Calculated properties

Sr3Cu2Sc2O5S2 (space group I4/mmm) by derived from our DFT code (r2SCAN) and from the RPA on formation and cohesion (on r2SCAN's orbitals) => excess of the RPA's formation energy over the functional's -0.04 eV per atom
rhombohedral Sr6BiAl(BO3)6 (space group R-3) by derived from our DFT code (r2SCAN) and from the RPA on formation and cohesion (on r2SCAN's orbitals) => excess of the RPA's formation energy over the functional's -0.04 eV per atom
Ni2SbTe (space group P-6m2) by derived from VASP (r2SCAN) and from the RPA on formation and cohesion (on r2SCAN's orbitals) => excess of the RPA's formation energy over the functional's -0.035 eV per atom
cubic Ti4Os3Be (space group Im-3m) by derived from VASP (r2SCAN) and from the RPA on formation and cohesion (on r2SCAN's orbitals) => excess of the RPA's formation energy over the functional's 0.088 eV per atom
monoclinic Ti5VC6 (space group C2/m) by derived from our DFT code (r2SCAN) and from the RPA on formation and cohesion (on r2SCAN's orbitals) => excess of the RPA's formation energy over the functional's 0.061 eV per atom
Ti3C2S (space group P63/mmc) by derived from our DFT code (r2SCAN) and from the RPA on formation and cohesion (on r2SCAN's orbitals) => excess of the RPA's formation energy over the functional's 0.059 eV per atom
famatinite-type Cu3SbSe4 by derived from ABINIT (r2SCAN) and from the RPA on formation and cohesion (on r2SCAN's orbitals) => excess of the RPA's formation energy over the functional's 0.012 eV per atom
monoclinic Na5Hf2F13 (space group C2/m) by derived from our DFT code (r2SCAN) and from the RPA on formation and cohesion (on r2SCAN's orbitals) => excess of the RPA's formation energy over the functional's 0.066 eV per atom